Computed values

Calculations on Ru(acac)3 + O → Ru(acac)2 + CH₃C(O)₂CHC(CH₃)O, all adsorbed on Ru(101̄1) (acac: acetylacetonate) with harmonic transition-state theory on RPBE//rev-vdW-DF2 (remark: close to its periodic image, so may depend on the cell's size; the saddle is only one stage's, and another may be higher; the barrier may be far too high, as the path may not begin at the reactant's lowest pose; DFT didn't follow the whole path) yield a log10 of the forward rate constant in s⁻¹ (200 °C, per site at unit coverages) of -4.5, a log10 of the forward rate constant in s⁻¹ (300 °C, per site at unit coverages) of -1.3 and a log10 of the forward rate constant in s⁻¹ (400 °C, per site at unit coverages) of 0.9. Calculations on the reaction AlH2(CH2CHCH2)* → AlH(CH2CHCH2)* + H* on Al-terminated NiAl(100) with harmonic transition-state theory on rev-vdW-DF2 (remark: this method missed its lab check on barriers) yield a log10 of the forward rate constant in s⁻¹ (200 °C) of 8.9, a log10 of the forward rate constant in s⁻¹ (300 °C) of 9.7, a log10 of the forward rate constant in s⁻¹ (400 °C) of 10.3, a log10 of the backward rate constant in s⁻¹ (300 °C, per site at unit coverages) of 9.1 and a log10 of the reaction probability per collision from the gas (300 °C) of 0.0.